crystal & symmetry & system & functional & remark & highest Γ-point phonon frequency [cm-1] \\
\hline
In$_{2}$GaAlSe$_{6}$ & P$\bar{6}$m2, hexagonal & - & SevenNet-0 (machine-learned potential) & without LO-TO splitting & 323 \\
LiInO2 & P4/mmm & at 20 GPa & rev-vdW-DF2 & without LO-TO splitting & 775 \\
YSi$_{2}$NbO$_{8}$ & I$\bar{4}$, tetragonal & - & SevenNet-0+D3(BJ) (machine-learned potential) & without LO-TO splitting & 847 \\
Sb$_{2}$SeTe$_{2}$ & - & two-dimensional (2D) nanosheet & LDA & without LO-TO splitting & 189 \\